m-hafnium dioxide, rhodium at the hafnium position (RhHf), total spin moment of 0 μB in the -3 charge state and 1 μB in the -4 charge state, with a metastable structure in the -3 charge state / DFT-r2SCAN (remark: one charge is never the lowest (negative U)) / offset ΔQ of the potential energy curve minima for charge states -3 and -4 3.73 amu^½ Å / max. atomic displacement, -3/-4 0.52 angstrom
beta-silicon nitride, silver at the silicon position (AgSi), overall spin moment 2 μB when the defect charge is -1, 1 μB when it is -2 / DFT-HSE06 / offset ΔQ of the potential energy curve minima for charge states -1 and -2 1.45 amu^½ Å / max. atomic displacement, -1/-2 0.12 angstrom